gas-phase negative ion formation via e⁻ + InBrI → InBr⁻ + I
functional: r2SCAN-D4//ωB97X-D3(BJ)
remark: not checked against measurements
E_th (thermochemical, 0 K): 0.44 eV

electron-attachment-induced cleavage of vapor-phase GeH2(SiH3) into neutral GeH(SiH3) and the atomic hydrogen anion
functional: B2GP-PLYP-D3(BJ)//ωB97X-D3(BJ)
remark: not checked against measurements
E_th (thermochemical, 0 K): 2.02 eV